Simulation summary

Compound, Space group, Theory, Remark, top zone-centre optical mode [cm⁻¹]
Al₂Ga₂P₃As, "P3m1, No. 156", BEEF-vdW, without LO-TO splitting, 433
LiK₂BiCl₆, "R3, No. 146", WC, without LO-TO splitting, 263